{"formula": "hexagonal NiHI", "sg": "P6₃/mmc, hexagonal", "case": "uniaxial strain ∥ [0001]: +0.75%", "xc": "PET-OMAD-S (machine-learned potential)", "energy relative to the unstrained cell [meV/atom]": 0.463, "uniaxial stress, positive in tension [GPa]": 1.127}